Simulation summary

| Crystal | System | Method | Remark | Result |
|---|---|---|---|---|
| amorphous InGaZnO$_{4}$ containing an O_i defect | charge 0, as a peroxide ion, with O bonded to Ga at 1.86 Å, Ga at 2.25 Å, and O bonded to Zn at 1.92 Å | DFT-r2SCAN | a learned potential made the glass | oxygen–oxygen bond length 1.496 Å; largest harmonic vibrational wavenumber with only the defect atoms free to move 860 cm-1; average net Bader charge on that O -0.71 e |
| H$_{2}$/α-cristobalite SiO$_{2}$(101), surface groups: 2.4 OSiMe3 nm⁻² + 2.4 OH nm⁻² | associative (non-dissociative) adsorption at 0.61 nm⁻² | rev-vdW-DF2//r2SCAN+rVV10 | not checked against measurements; one of several forms of this termination | adsorption energy E$_{ads}$ (negative = exothermic) -0.11 eV |